Tb2Mg3Ni3 in Cm, (001) surface by RPBE (remark: on the Tb side of (001), nearest to Ni) → DFT-RPBE N2 dissociation barrier starting from the gas-phase molecule 0.64 eV, activation barrier Ea for N2(ads) dissociation calculated with the RPBE functional 1.24 eV, ETS for N2 dissociation in RPBE 0.64 eV, RPBE dissociative adsorption energy of N2 (adjacent fragments) -0.72 eV
LuOsGe in P-62m, (11-21) surface by RPBE (remark: on the LuGe side of (11−21), nearest to Os) → DFT-RPBE N2 dissociation barrier starting from the gas-phase molecule 0.62 eV, activation barrier Ea for N2(ads) dissociation calculated with the RPBE functional 1.03 eV, ETS for N2 dissociation in RPBE 0.62 eV, RPBE dissociative adsorption energy of N2 (adjacent fragments) -0.36 eV
h-zirconium ruthenium phosphide in P-62m, (11-21) surface by RPBE (remark: on the ZrP side of (11−21), nearest to Ru) → DFT-RPBE N2 dissociation barrier starting from the gas-phase molecule 0.43 eV, activation barrier Ea for N2(ads) dissociation calculated with the RPBE functional 0.74 eV, ETS for N2 dissociation in RPBE 0.43 eV
LiBa2P in P63/mmc, (0001) surface by RPBE (remark: on (0001), nearest to Li and P) → DFT-RPBE N2 dissociation barrier starting from the gas-phase molecule 1.15 eV, activation barrier Ea for N2(ads) dissociation calculated with the RPBE functional 1.85 eV, ETS for N2 dissociation in RPBE 1.15 eV, RPBE dissociative adsorption energy of N2 (adjacent fragments) -0.71 eV
Sm2Mo2C3 in C2/m, (20-1) surface by RPBE → DFT-RPBE N2 dissociation barrier starting from the gas-phase molecule 0.97 eV, activation barrier Ea for N2(ads) dissociation calculated with the RPBE functional 1.34 eV, ETS for N2 dissociation in RPBE 0.97 eV, RPBE E_ads(N2, molecular) -0.37 eV, RPBE dissociative adsorption energy of N2 (adjacent fragments) -0.82 eV
Li3Ba3Zn2P2 in R3m, (0001) surface by RPBE → DFT-RPBE N2 dissociation barrier starting from the gas-phase molecule 1.09 eV, activation barrier Ea for N2(ads) dissociation calculated with the RPBE functional 1.37 eV, ETS for N2 dissociation in RPBE 1.09 eV, RPBE E_ads(N2, molecular) -0.28 eV, RPBE dissociative adsorption energy of N2 (adjacent fragments) -0.29 eV
Y2Rh2Al in C2/c, (11-1) surface by RPBE (remark: on (11−1), nearest to Rh and Y) → DFT-RPBE N2 dissociation barrier starting from the gas-phase molecule 0.08 eV, activation barrier Ea for N2(ads) dissociation calculated with the RPBE functional 0.90 eV, ETS for N2 dissociation in RPBE 0.08 eV, RPBE dissociative adsorption energy of N2 (adjacent fragments) -0.83 eV
LaNi3 in R-3m, (0001) surface by RPBE → DFT-RPBE N2 dissociation barrier starting from the gas-phase molecule 0.29 eV, activation barrier Ea for N2(ads) dissociation calculated with the RPBE functional 0.75 eV, ETS for N2 dissociation in RPBE 0.29 eV, RPBE E_ads(N2, molecular) -0.46 eV, RPBE dissociative adsorption energy of N2 (adjacent fragments) -0.38 eV